DFT results

According to rev-vdW-DF2, a Ca$_2$MgIn$_6$(11$\bar{2}$0) slab (space group No. 164) (9.6 Å film) has a density of states N(E) averaged over approximately E$_F$ ± 0.2 eV of 0.579 states/eV per atom.
At the GGA-PBEsol level, an YNb$_2$O$_6$(010) slab (space group No. 12) (7.6 Å film) shows an E$_{vac}$ − E$_F$ of 3.47 eV.